DFT results

DFT (r2SCAN) predicts that a tin–sulfur defect pair (Sn_Hf–S_O) in monoclinic HfO₂ (remark: S_O–Sn_Hf(+8) has rearranged away from the named sites; the host may rearrange around S_O–Sn_Hf(+8); S_O–Sn_Hf(+8) may not be converged; S_O(+8) may not be converged; a level of S_O–Sn_Hf may be missing) has a binding energy (positive if they attract) (S_O(+8) + Sn_Hf(0) → S_O–Sn_Hf(+8)) of -0.19 eV.
DFT (r2SCAN) gives silicon diffusing interstitially in LaAlO₃ (lanthanum aluminum oxide) (R3̄c) (rhombohedral, neutral) (remark: r2SCAN's barrier changed by -0.34 eV from the smaller supercell to the larger, so it may not be converged in the cell's size) a migration barrier (in all three dimensions) of 1.35 eV.
r²SCAN+rVV10 with HSE06 band edges gives the hydrogen vacancy in C₇H₆N₄Zn (C2/c) (site 8f at 0.01 0.24 0.88, in equilibrium with the phases into which the crystal would decompose) a formation energy with Fermi level in mid gap of 1.38 eV.
hybrid DFT (HSE06) gives oxygen-site carbon in natrotantite (Na₂Ta₄O₁₁) (site 18e at 0.75 0 0.25) a transition level above valence band (+4/+2) of 2.75 eV, a transition level below conduction band (+4/+2) of 2.26 eV, a transition level above valence band (+2/+1) of 2.99 eV and a transition level below conduction band (+2/+1) of 2.02 eV.